Calculated properties

non-crystalline HfO₂ layer over a non-crystalline SiO₂ underlayer, Hf atom (bonded to 5 O at 1.95 to 2.16 Å and 1 H at 2.04 Å; bonded to the added H; 0.6 Å into the amorphous HfO2 from the interface) at an O vacancy with added H (charge -1; 1.5 Å into the amorphous HfO2 from the interface) in a stack | PBEsol ΔSCF on HSE06 geometries (remark: atoms' shifts narrowly missed their lab check; one small model of the interface; the frozen core made Hf's shifts 21% too large in test molecules) | core-level Hf 4f binding-energy shift (relative to the mean line inside the amorphous HfO2 without the defect): -0.20 eV | initial-state part of the Hf 4f shift (relative to the mean line inside the amorphous HfO2 without the defect): -0.30 eV | final-state (screening) part of the Hf 4f shift (relative to the mean line inside the amorphous HfO2 without the defect): 0.10 eV
non-crystalline HfO₂ layer over a non-crystalline InGa₃Zn₂O₈ underlayer, Hf atom (bonded to 8 O at 2.00 to 2.60 Å; 3.4 Å from the defect's centre; 3.0 Å into the amorphous HfO2 from the interface) at an O vacancy with added N (charge +5; 0.3 Å into the amorphous HfO2 from the interface) in a stack | PBEsol ΔSCF on HSE06 geometries (remark: atoms' shifts narrowly missed their lab check; one small model of the interface; includes a wider rearrangement of the stack; atoms move off their sites; the frozen core made Hf's shifts 21% too large in test molecules) | core-level Hf 4f binding-energy shift (relative to the same atom without the defect): 0.55 eV | initial-state part of the Hf 4f shift (relative to the same atom without the defect): 0.59 eV | final-state (screening) part of the Hf 4f shift (relative to the same atom without the defect): -0.04 eV
m-HfO₂, substitutional barium impurity at the hafnium site neighboring hydrogen at an interstitial site, charge -3, on the O site with 3 Hf at 2.04 to 2.14 Å, atom: Hf with 7 O at 1.96 to 2.33 Å and 1 H at 2.03 Å, 2.0 Å from the defect | PBEsol ΔSCF on r2SCAN geometries (remark: such values missed their lab check, which had only other elements; the frozen core may make Hf's shifts 10 to 20% too large) | core-level Hf 4f binding-energy shift (relative to the perfect crystal): -1.02 eV